Calculated properties

We ran r2SCAN+rVV10//rev-vdW-DF2 on the reaction cyclo[C(CHC)CCCHCH]* → cyclo[CCCCHCH]* + CHC* on Ru(10-15) (remark: not checked against measurements) and found that its reaction energy relative to isolated adsorbed species, without coadsorbate interactions is 0.02 eV.